## C vacancy near the SiO$_2$ interface on both polar faces of 4H-SiC (model 3), 0.7 Å into 4H-SiC from interface 2 (C face, (000-1), 4H-SiC/SiO$_2$), site bonded to 4 Si
HSE06 results
remark: one site in one model; the defect moves or rebonds away from this site; includes a wider rearrangement of the stack; not converged with the cell's size; this method missed its lab check
E$_t$ − E$_v$ (+2/0), 4H-SiC: 1.05 eV
E$_{CBM}$ − ε(+2/0) in 4H-SiC: 2.09 eV
defect level (+2/0) above E$_V$ of a-SiO$_2$: 3.69 eV
thermodynamic transition level (+2/0), energy below the conduction band minimum of amorphous SiO$_2$: 3.78 eV